1. α-zirconium: LDA DOS near E_F (about ±0.2 eV) 1.056 states/eV per atom
2. NbTiO4 [P-4m2]: r2SCAN DOS near E_F (about ±0.2 eV) 0.554 states/eV per atom, spin polarization near the Fermi level 97.70 %, largest local spin magnetic moment μ_spin 0.536 μ_B
3. CuZn [Pmma]: vdW-DF-cx DOS near E_F (about ±0.2 eV) 0.257 states/eV per atom, average v_F 11.78 10⁵ m/s
4. Al5AgMoW [P4/mmm], +2.4% biaxial strain in the (100) plane: LAK DOS near E_F (about ±0.2 eV) 0.128 states/eV per atom
5. HfRuPb2O6 [I4/m]: LDA DOS near E_F (about ±0.2 eV) 0.399 states/eV per atom, spin polarization near the Fermi level -46.05 %, largest local spin magnetic moment μ_spin 1.106 μ_B
6. HfTiSi2 [Pmn21]: WC DOS near E_F (about ±0.2 eV) 0.270 states/eV per atom
7. CrGaF5 [Immm]: PBE DOS near E_F (about ±0.2 eV) 0.157 states/eV per atom, spin polarization near the Fermi level 100 %, largest local spin magnetic moment μ_spin 3.711 μ_B
8. GaY3P4 [Pm-3m]: PBEsol (remark: doubtful) DOS near E_F (about ±0.2 eV) 0.298 states/eV per atom
9. SnSc2La2Si [I4mm]: PBEsol DOS near E_F (about ±0.2 eV) 1.373 states/eV per atom
10. Hf3Bi2S3 [P-62m]: r2SCAN+rVV10 DOS near E_F (about ±0.2 eV) 0.164 states/eV per atom
11. ZrMoSe4, sheet, +1% uniaxial strain in its plane, at right angles to a shortest lattice vector: PBEsol (remark: doubtful: the cell may not be fully relaxed) DOS near E_F (about ±0.2 eV) 0.570 states/eV per atom, E_strain 0.770 meV/atom, 2D uniaxial stress σ (positive in tension) 0.712 N/m
12. SnGaAg2Cu4 [Amm2]: r2SCAN+rVV10 DOS near E_F (about ±0.2 eV) 0.253 states/eV per atom
13. NbS2, sheet: PBEsol DOS near E_F (about ±0.2 eV) 0.839 states/eV per atom, mean in-plane stiffness (2D Young's modulus) 94.30 N/m
14. SnZrS2Se2, two-dimensional crystal: PBEsol DOS near E_F (about ±0.2 eV) 0.141 states/eV per atom
15. NiBi2 [P31m]: WC DOS near E_F (about ±0.2 eV) 0.430 states/eV per atom
16. SnCuSrO4 [I4mm], on the lattice of CaCuSnO4: WC (remark: doubtful) DOS near E_F (about ±0.2 eV) 0.107 states/eV per atom